Compound & Space group & System & Method & Remark & Result \\
\hline
fluorinated wurtzite ZnO(10-10), with 11.9 F per nm² & - & surface Zn atom (bonded to O and 2 F, and to Cl of the adsorbate; 0.1 Å below the adsorbate-free surface's top heavy atom) beside reacted TaCl5 (split into Cl4Ta (on F, O and Zn) and Cl (on Zn)), coverage 0.75 per nm² & r2SCAN on r2SCAN+rVV10 geometries & the surface is metastable, as it has a lower form; other products may be lower & ground-state q_Bader(Zn) 1.35 e; Bader charge on core-ionised Zn, counting the hole's positive charge 1.92 e \\
ZnS & P63mc & wurtzite structure & r²SCAN & - & Bader charge of Zn on the site beside 4 S 0.95 e; Bader charge of S on the site beside 4 Zn -0.95 e \\